Computed values

compound	symmetry	case	theory	remark	highest-frequency Γ mode without LO–TO splitting [cm⁻¹]
B2 CoAl	Pm-3m	+2.25% uniaxial strain along [110]	BLYP	without LO-TO splitting	302
VW2MoC4	Pmm2	-	DFT (r2SCAN)	without LO-TO splitting	753
TaWMo2	Fm-3m, #225	-	PET-OMAD-S (machine-learned potential)	without LO-TO splitting	232
InAl2NAs2	I-4m2	-	DFT (PBEsol)	without LO-TO splitting	433